TlAcFe<sub>2</sub>O<sub>6</sub> [Imm2]
functional: HSE
largest magnitude of the magnetisation integrated over one Fe-centred atomic sphere: 3.94 Bohr magnetons

Fr<sub>2</sub>KCrCl<sub>6</sub> [Fm-3m]
functional: r²SCAN+U+rVV10
magnetic moment per atom: 0.00 μB/atom